Calculated properties

compound & symmetry & functional & n∞ & high-frequency relative permittivity & RI at 589 nm & zero-frequency electronic birefringence Δn(0) & birefringence at a wavelength of 589 nm & νd \\
\hline
Li2Fe(CO3)(PO4) & P-1 & r2SCAN+U shifted to the HSE06 gap & 1.70 & 2.88 & 1.73 & 0.126 & 0.140 & 27 \\